Computed values

[scalar-relativistic LDA] Sr–Sb pair (neutral atoms, isolated), lowest electronic state found, relative to the separated-atom limit (remark: not checked against measurements): pair interaction energy at an interatomic distance of 0.3 Å = 11305.8 eV, pair interaction energy at an interatomic distance of 0.35 Å = 7752.7 eV, pair interaction energy at an interatomic distance of 0.4 Å = 5363.1 eV, pair interaction energy at an interatomic distance of 0.45 Å = 3804.6 eV, pair interaction energy at an interatomic distance of 0.5 Å = 2796.1 eV, pair interaction energy at an interatomic distance of 0.6 Å = 1619.9 eV
[LAK on r²SCAN geometries] amorphous phase of InGaZnO4 (3 K/ps quench), O atom (bonded to 1 In, 1 Ga and 2 Zn; 3.12 Å from the defect) at interstitial H (charge -1; as H on metal; nearest metals Zn at 1.6 Å, Zn at 1.8 Å, Ga at 2.8 Å, Ga at 3.0 Å and In at 3.1 Å) (remark: such values missed their lab check; a learned potential made the glass; usually not the lowest form at this charge): oxygen-17 quadrupolar coupling C_Q = -3.35 MHz
[transition-state theory on RPBE with r²SCAN+rVV10's prefactor] a single Ru adatom on Ru(0001) (remark: the same calculation in r2SCAN+rVV10 missed its lab check on barriers; functionals disagree on its spin): k_hop per path along the easiest direction (T = 25 °C) = 4400 s⁻¹, k_hop per path along the easiest direction (T = 100 °C) = 260000 s⁻¹, k_hop per path along the easiest direction (T = 250 °C) = 2.8e+07 s⁻¹, k_hop per path along the easiest direction (T = 400 °C) = 3.7e+08 s⁻¹
[r²SCAN-D4/SMD//B3LYP-D4] OH⁻-induced splitting of GeH(SiH3)2-SiH3 (SiGe model cluster) at its Ge–Si bond under aqueous conditions, 3 additional explicit water molecules, 1 M etchant, direct pathway without adduct formation (remark: this method missed its lab check; ωB97M-V's barriers for Ge and SiGe are far above those from measured etch rates): largest free energy barrier at 25 °C measured from the reactants or any preceding minimum = 132.3 kJ mol⁻¹, log10 of the per-bond transition state theory rate in s⁻¹ at 25 °C in 1 M etchant = -10.4
[r²SCAN+rVV10] monoclinic (P21/c) Hf0.5Zr0.5O2 with La on 6.25% of the cation sites and compensating vacancies on 1.56% of the O sites, clamped to the polar phase's (001) plane at -1% biaxial strain, in its own lowest orientation, one quasi-random Hf15Zr15La2O63 cell (remark: not checked against measurements): average low-frequency dielectric constant at constant strain = 18.7, zero-frequency out-of-plane permittivity, strain-clamped, with the long axis along the film normal and an in-plane twofold axis = 16.3, direction-averaged optical permittivity = 4.76, lowest principal clamped static permittivity ε^S = 15.9, intermediate principal static dielectric constant (strain-clamped) = 19.8, maximum principal value of the clamped static dielectric tensor (constant strain) = 20.5
[RPBE] substitutional B on the Si site at the Si-terminated CoSi2(111)/Ru(0001) coincidence interface, areal solute density 1/0.86 nm⁻², commensurate 7:13 surface cells, θ = 5.2°, ε(Ru) = 2%, 2% (remark: the same calculation in r2SCAN missed its lab check; an idealized interface, with no sites tried inside the Ru; the conductor would break within itself first): free-surface minus interface segregation energy per solute atom (Rice-Wang, negative = embrittling), with the solute on the CoSi2 fracture surface = 0.21 eV
[GGA-PBEsol] a 3-atom Mo cluster on bare tetragonal W2N(001), of the β-Mo2N type, lowest form found, unreacted with the surface (remark: the same calculation in r2SCAN+rVV10 missed its lab check; rests on an intact structure that is metastable against reacting with the surface; the surface is metastable, as it has a lower form): energy gain per atom on clustering of isolated adatoms (positive if clustering is favourable) = 0.53 eV, E_detach (one atom to an isolated adatom) = 1.18 eV, formation energy per atom with respect to bulk metal = 1.35 eV, cluster binding energy per atom with respect to atoms in vacuum (> 0 if bound) = 5.77 eV
[transition-state theory on optB88-vdW//r²SCAN+rVV10] amorphous HfO2 with 6.7 OH per nm², reaction O-H* + HfCp2Cl2 → O-Hf(C5H5)Cl2* + CpH (HfCp2Cl2 = dichlorobis(cyclopentadienyl)hafnium) at a full inhibitor layer of butanethiol (bound by BuSH + OH* → C4H9S* + H2O; 3.3 per nm²), less one molecule per cell,, 1.19 nm² cell, gas at 10 Pa (remark: not checked against measurements; from a constrained structure, not a true saddle; one patch of a glass that a learned potential made; with estimated vibrations): base-10 logarithm of the per-site net rate in s⁻¹ at 150 °C, assuming no competing reactions = -4.9, base-10 logarithm of the per-site net rate in s⁻¹ at 250 °C, assuming no competing reactions = -4.4, base-10 logarithm of the per-site net rate in s⁻¹ at 350 °C, assuming no competing reactions = -4.0